CaGeP2S6 [Pc, No. 7] | r2SCAN | formation energy -0.75 eV/atom
TiBeSi [P63/mmc] | r2SCAN | resistivity at 300 K of a square wire 8 nm wide in r2SCAN 29.0 μΩ cm
Mo2VP [I-42m, No. 121] | r2SCAN, from the Fermi surface | mean plasma frequency 1.89 eV
Li2CeS3 [Cmmm] | r2SCAN+rVV10 | density 3.20 g/cm³ | energy above competing phases 39 meV/atom | cohesive energy 4.55 eV/atom
SrCaZr2O6 [Pmn21] | GW (G0W0 from r2SCAN) | calculated band gap 6.13 eV
InTi4B2C2 [R3m, No. 160] | r2SCAN | resistivity at 300 K 14.5 μΩ cm
LiNbO3-type zinc metastannate [R3c, No. 161] | r2SCAN | electronic permittivity by r2SCAN 4.30
HfTa15O35 [P1], wavelength: 633, thickness: 10 | r2SCAN, from the optical spectrum | plasma energy of the free electrons 3.60 eV